{"formula": "amorphous In-Zn oxide (In:Zn = 1:3)", "case": "H atom (neighbours Zn at 1.75 Å (which has 3 O), In at 1.87 Å (3 O); nearest O at 2.41 and 2.55 Å) at an O vacancy holding two H (charge 0; as two H on metals; the missing O was bonded to 3 In and 1 Zn; nearest metals In at 1.7 Å, Zn at 2.3 Å, In at 2.4 Å, In at 2.7 Å and In at 3.6 Å)", "xc": "DFT-r2SCAN", "remark": "such values missed their lab check, which had only other elements; a learned potential made the glass", "quadrupole coupling C_Q of ²H [MHz]": 0.058, "field-gradient asymmetry η": 0.30}
{"formula": "amorphous In-Ga oxide (In:Ga = 1:1)", "case": "H atom (of a hydroxyl; nearest O at 0.990 and 1.66 Å; its O has Ga at 1.98 Å (which has 5 O), In at 2.03 Å (4 O)) at interstitial H (charge +1; as a hydroxyl; nearest metals In at 2.4 Å, Ga at 2.4 Å, Ga at 2.5 Å, In at 2.6 Å and In at 3.8 Å)", "xc": "HSE06 on r2SCAN geometries", "remark": "such values missed their lab check, which had only other elements; a learned potential made the glass", "quadrupole coupling C_Q of ²H [MHz]": 0.211, "field-gradient asymmetry η": 0.08}
{"formula": "amorphous In-Ga-Zn-O (In:Ga:Zn = 2:1:3)", "case": "H atom (neighbours Zn at 1.66 Å (which has 3 O), Zn at 1.72 Å (3 O); nearest O at 2.77 and 2.97 Å) at an O vacancy holding one H (charge +1; as H on metal; the missing O was bonded to 1 Ga and 3 Zn; nearest metals Zn at 1.8 Å, Zn at 2.0 Å, Zn at 2.3 Å, Ga at 2.9 Å and Zn at 3.4 Å)", "xc": "HSE06 on r2SCAN geometries", "remark": "such values missed their lab check, which had only other elements; a learned potential made the glass", "quadrupole coupling C_Q of ²H [MHz]": 0.049, "field-gradient asymmetry η": 0.86}
{"formula": "amorphous indium-gallium oxide (1:5 In:Ga)", "case": "H atom (neighbours Ga at 1.57 Å (which has 4 O); nearest O at 2.43 and 2.43 Å) at interstitial H (charge -1; as H on metal; nearest metals Ga at 1.6 Å, Ga at 2.3 Å, Ga at 2.4 Å, Ga at 2.8 Å and Ga at 3.0 Å)", "xc": "LAK on r2SCAN geometries", "remark": "such values missed their lab check, which had only other elements; a learned potential made the glass; usually not the lowest form at this charge", "quadrupole coupling C_Q of ²H [MHz]": 0.070, "field-gradient asymmetry η": 0.31}
{"formula": "amorphous gallium-zinc oxide (5:1 Ga:Zn)", "case": "H atom (of a hydroxyl; nearest O at 0.972 and 2.17 Å; its O has Ga at 1.89 Å (which has 4 O), Ga at 1.92 Å (4 O)) at interstitial H (charge +1; as a hydroxyl; nearest metals Ga at 2.4 Å, Ga at 2.5 Å, Ga at 2.9 Å, Ga at 3.1 Å and Zn at 3.3 Å)", "xc": "LAK on r2SCAN geometries", "remark": "such values missed their lab check, which had only other elements; a learned potential made the glass", "quadrupole coupling C_Q of ²H [MHz]": 0.276, "field-gradient asymmetry η": 0.10}
{"formula": "amorphous In-Ga-Zn-O (In:Ga:Zn = 2:1:2)", "case": "H atom (neighbours Zn at 1.87 Å (which has 3 O), In at 1.97 Å (5 O), In at 2.18 Å (4 O); nearest O at 2.71 and 2.73 Å) at an O vacancy holding one H (charge +1; as H on metal; the missing O was bonded to 2 In and 1 Zn; nearest metals In at 2.0 Å, Zn at 2.1 Å, In at 2.1 Å, Zn at 2.9 Å and Ga at 3.6 Å)", "xc": "HSE06 on r2SCAN geometries", "remark": "such values missed their lab check, which had only other elements; a learned potential made the glass; the sign means little, as η is near 1", "quadrupole coupling C_Q of ²H [MHz]": -0.035, "field-gradient asymmetry η": 0.97}
{"formula": "a-Ga2O3", "case": "H atom (of a hydroxyl; nearest O at 1.015 and 1.60 Å; its O has Ga at 1.88 Å (which has 4 O), Ga at 1.88 Å (5 O)) at interstitial H (charge -1; as a hydroxyl; nearest metals Ga at 2.4 Å, Ga at 2.4 Å, Ga at 2.5 Å, Ga at 3.0 Å and Ga at 3.2 Å)", "xc": "HSE06 on r2SCAN geometries", "remark": "such values missed their lab check, which had only other elements; a learned potential made the glass; metals trap two of the electrons", "quadrupole coupling C_Q of ²H [MHz]": 0.159, "field-gradient asymmetry η": 0.17}
{"formula": "amorphous In-Ga-Zn-O (In:Ga:Zn = 5:1:6)", "case": "H atom (neighbours In at 1.79 Å (which has 4 O); nearest O at 2.47 and 2.52 Å) at an O vacancy with one H 2.7 Å away (charge -1; as H on metal; the missing O was bonded to 2 In and 2 Zn; the metals nearest to the vacant site are In at 1.7 Å, Zn at 1.9 Å, In at 2.0 Å, Zn at 2.7 Å and Ga at 3.6 Å)", "xc": "LAK on r2SCAN geometries", "remark": "such values missed their lab check, which had only other elements; a learned potential made the glass; it may ionize in a larger cell; metals trap two of the electrons, and in HSE06 such forms are almost never as stable as charge +1", "quadrupole coupling C_Q of ²H [MHz]": 0.045, "field-gradient asymmetry η": 0.15}
{"formula": "amorphous gallium-zinc oxide (1:5 Ga:Zn)", "case": "H atom (neighbours Zn at 1.63 Å (which has 3 O), Zn at 1.77 Å (4 O); nearest O at 2.57 and 2.66 Å) at an O vacancy holding two H (charge 0; as two H on metals; the missing O was bonded to 4 Zn; nearest metals Zn at 2.0 Å, Zn at 2.1 Å, Zn at 2.4 Å, Zn at 2.8 Å and Zn at 2.9 Å)", "xc": "HSE06 on r2SCAN geometries", "remark": "such values missed their lab check, which had only other elements; a learned potential made the glass; includes a lasting rearrangement of the glass; the sign means little, as η is near 1", "quadrupole coupling C_Q of ²H [MHz]": 0.046, "field-gradient asymmetry η": 0.91}
{"formula": "a-In2O3", "case": "H atom (of a hydroxyl; nearest O at 0.986 and 1.88 Å; its O has In at 2.23 Å (which has 6 O), In at 2.38 Å (5 O), In at 2.59 Å (5 O)) at interstitial H (charge -1; as a hydroxyl; nearest metals In at 2.5 Å, In at 2.6 Å, In at 2.8 Å, In at 2.9 Å and In at 3.0 Å)", "xc": "DFT-r2SCAN", "remark": "such values missed their lab check, which had only other elements; a learned potential made the glass; it may ionize in a larger cell; metals trap two of the electrons, and in HSE06 such forms are almost never as stable as charge +1; includes a lasting rearrangement of the glass", "quadrupole coupling C_Q of ²H [MHz]": 0.232, "field-gradient asymmetry η": 0.07}
{"formula": "amorphous In-Ga-Zn-O (In:Ga:Zn = 1:2:1)", "case": "H atom (neighbours Ga at 1.70 Å (which has 4 O), In at 1.86 Å (5 O); nearest O at 2.41 and 2.48 Å; H at 1.90 Å) at an O vacancy holding two H (charge 0; as two H on metals; the missing O was bonded to 2 In, 1 Ga and 1 Zn; nearest metals Zn at 2.1 Å, In at 2.2 Å, Ga at 2.3 Å, In at 2.4 Å and In at 3.3 Å)", "xc": "DFT-r2SCAN", "remark": "such values missed their lab check, which had only other elements; a learned potential made the glass", "quadrupole coupling C_Q of ²H [MHz]": 0.059, "field-gradient asymmetry η": 0.53}
{"formula": "amorphous Ga-Zn oxide (Ga:Zn = 2:1)", "case": "H atom (of a hydroxyl; nearest O at 1.000 and 1.66 Å; its O has Ga at 1.90 Å (which has 4 O), Ga at 1.93 Å (4 O)) at interstitial H (charge +1; as a hydroxyl; nearest metals Ga at 2.4 Å, Zn at 2.5 Å, Ga at 2.5 Å, Ga at 2.6 Å and Zn at 3.3 Å)", "xc": "DFT-r2SCAN", "remark": "such values missed their lab check, which had only other elements; a learned potential made the glass", "quadrupole coupling C_Q of ²H [MHz]": 0.193, "field-gradient asymmetry η": 0.10}